Formula & Space group & Case & Theory & Remark & Result & experimental value \\
\hline
1T-RhTe2 & P-3m1 & +2.4% biaxial strain in the (0001) plane & PBE & - & density of states within about 0.2 eV of the Fermi energy 0.545 states/eV per atom; average electron speed at the Fermi level 6.382 10⁵ m/s; strain energy 11.38 meV per atom; direction-averaged in-plane stress σ$_{ip}$ (positive for tension) 2.655 GPa & - \\
Ba2CuO2Te & P4/mmm & +1% uniaxial strain along [001] & PBE & - & density of states within about 0.2 eV of the Fermi energy 0.401 states/eV per atom; strain energy 0.427 meV per atom; σ$_{uniaxial}$ (tensile > 0) 0.681 GPa & - \\
PbSiGe$_{2}$ & P$\bar{4}$m2, #115 & uniaxial strain ∥ [110]: +1% & AM05 & doubtful & density of states within about 0.2 eV of the Fermi energy 0.095 states/eV per atom & - \\
AlVO$_{2}$Se$_{2}$ & P$\bar{6}$m2, #187 & 4 GPa & PBE+D3(BJ) & doubtful & density of states within about 0.2 eV of the Fermi energy 0.546 states/eV per atom; spin polarization P close to the Fermi level -29.37 % & - \\
NaSr$_{2}$OsS$_{6}$ & Fm$\bar{3}$m, #225 & 3 GPa & optB86b-vdW & - & density of states within about 0.2 eV of the Fermi energy 0.825 states/eV per atom & - \\
ZrReSi & P$\bar{6}$2m, #189 & - & PBEsol & - & density of states within about 0.2 eV of the Fermi energy 0.266 states/eV per atom & - \\
Pd4SiGe & P-6m2 & - & r2SCAN & - & density of states within about 0.2 eV of the Fermi energy 0.433 states/eV per atom & - \\
Ge$_{2}$C$_{3}$ & R3m, #160 & (0001) biaxial strain, ε = -2% & GFN1-xTB (tight binding) & - & density of states within about 0.2 eV of the Fermi energy 0.176 states/eV per atom; strain energy 12.65 meV per atom; direction-averaged in-plane stress σ$_{ip}$ (positive for tension) -9.340 GPa & - \\
4H-Ag & P63/mmc & -0.75% uniaxial strain along [1-100] & PBE & - & density of states within about 0.2 eV of the Fermi energy 0.273 states/eV per atom; average electron speed at the Fermi level 13.58 10⁵ m/s & - \\
Hf5TaC4 & P3m1 & - & PBE & - & density of states within about 0.2 eV of the Fermi energy 0.505 states/eV per atom & - \\
MoNbCN & R3m & - & PW91 & - & density of states within about 0.2 eV of the Fermi energy 0.390 states/eV per atom; average electron speed at the Fermi level 5.206 10⁵ m/s & - \\
CrTaN$_{2}$ & P4/mmm, #123 & in the TiTaN$_{2}$ lattice & PBE & - & density of states within about 0.2 eV of the Fermi energy 0.473 states/eV per atom; average electron speed at the Fermi level 5.859 10⁵ m/s; spin polarization P close to the Fermi level 15.74 %; highest spin moment of any atom 2.368 μ_B & - \\
Ag$_{2}$CuSn & P2$_{1}$/m, #11 & (001) biaxial strain, ε = +1.2% & PBE & doubtful: the k-mesh, or the interpolation on it, may be too coarse & density of states within about 0.2 eV of the Fermi energy 0.265 states/eV per atom & - \\
Cs$_{2}$TeBrF$_{6}$ & Fm$\bar{3}$m, #225 & - & r2SCAN+D4 & - & density of states within about 0.2 eV of the Fermi energy 0.406 states/eV per atom & - \\
RbBiO$_{3}$ & Pm$\bar{3}$m, #221 & - & PBEsol & - & density of states within about 0.2 eV of the Fermi energy 0.428 states/eV per atom & - \\
Ni$_{4}$PdCuSn$_{2}$ & R$\bar{3}$m, #166 & - & PBE & - & density of states within about 0.2 eV of the Fermi energy 0.550 states/eV per atom & - \\
Heusler Co2MnGa & Fm-3m & - & PBEsol & - & density of states within about 0.2 eV of the Fermi energy 0.543 states/eV per atom; average electron speed at the Fermi level 1.920 10⁵ m/s; spin polarization P close to the Fermi level 76.17 %; highest spin moment of any atom 2.659 μ_B & ordered moment 3 μB (L21, for Mn) \\
SrLuAl4Ge4 & P2/m & - & WC & - & density of states within about 0.2 eV of the Fermi energy 0.209 states/eV per atom & - \\
ordered W$_{0.5}$Mo$_{0.5}$PBr & P$\bar{6}$m2, #187 & 2 GPa & r2SCAN+rVV10 & - & density of states within about 0.2 eV of the Fermi energy 0.941 states/eV per atom & - \\
Pb$_{4}$C$_{3}$Ge & P$\bar{4}$m2, #115 & (001) biaxial strain, ε = +2% & r2SCAN & - & density of states within about 0.2 eV of the Fermi energy 0.214 states/eV per atom; direction-averaged in-plane stress σ$_{ip}$ (positive for tension) 1.831 GPa & - \\
NbCoCu & Imma, #74 & (001) biaxial strain, ε = +0.8% & PBEsol & - & density of states within about 0.2 eV of the Fermi energy 1.282 states/eV per atom; spin polarization P close to the Fermi level 6.01 %; highest spin moment of any atom 0.254 μ_B; strain energy 1.511 meV per atom; direction-averaged in-plane stress σ$_{ip}$ (positive for tension) 2.398 GPa & - \\
ordered SnSe$_{0.5}$Te$_{1.5}$ & P3m1, #156 & - & LDA & - & density of states within about 0.2 eV of the Fermi energy 0.547 states/eV per atom & - \\
B2 YZn & - & - & RPBE & doubtful & density of states within about 0.2 eV of the Fermi energy 1.106 states/eV per atom; average electron speed at the Fermi level 3.212 10⁵ m/s & - \\
IrNiRuSi$_{6}$ & Imm2, #44 & - & revPBE & - & density of states within about 0.2 eV of the Fermi energy 0.361 states/eV per atom & - \\
Mn2PdZn & P4/mmm & - & r2SCAN & not the ground state & density of states within about 0.2 eV of the Fermi energy 0.442 states/eV per atom; average electron speed at the Fermi level 6.532 10⁵ m/s; spin polarization P close to the Fermi level -30.45 %; highest spin moment of any atom 3.980 μ_B & - \\
In$_{2}$GaSb$_{3}$ & P3m1, #156 & (0001) biaxial strain, ε = +1% & LDA & doubtful & density of states within about 0.2 eV of the Fermi energy 0.035 states/eV per atom & - \\
CaScGa$_{8}$ & C2/m, #12 & in the BaScGa$_{8}$ lattice & PBEsol & doubtful & density of states within about 0.2 eV of the Fermi energy 0.439 states/eV per atom & - \\
IrCo$_{3}$ & Pm$\bar{3}$m, #221 & - & r2SCAN & - & density of states within about 0.2 eV of the Fermi energy 0.835 states/eV per atom; spin polarization P close to the Fermi level -48.77 %; highest spin moment of any atom 2.094 μ_B & - \\
Si$_{3}$CGe$_{2}$ & P3m1, #156 & under biaxial strain of +3% in the (0001) plane, other dimensions fixed & GFN1-xTB (tight binding) & - & density of states within about 0.2 eV of the Fermi energy 0.050 states/eV per atom; strain energy 20.76 meV per atom; direction-averaged in-plane stress σ$_{ip}$ (positive for tension) 6.282 GPa & - \\
HgBa$_{2}$CuO$_{4}$ & P4/mmm, #123 & - & PBEsol & - & density of states within about 0.2 eV of the Fermi energy 0.089 states/eV per atom & - \\
Mo$_{2}$Pt$_{3}$ & P$\bar{3}$m1, #164 & - & SCAN & - & density of states within about 0.2 eV of the Fermi energy 1.108 states/eV per atom & - \\
ordered Nb$_{0.5}$Ta$_{0.5}$Si & P4/mmm, #123 & - & r2SCAN & - & density of states within about 0.2 eV of the Fermi energy 0.586 states/eV per atom; average electron speed at the Fermi level 5.956 10⁵ m/s; modulus of rigidity (Hill average) 73.47 GPa; isotropic Young's modulus in the Voigt–Reuss–Hill (VRH) scheme 191.5 GPa; second-order elastic constant C$_{11}$ 257.1 GPa; second-order elastic constant C$_{12}$ 180.2 GPa & - \\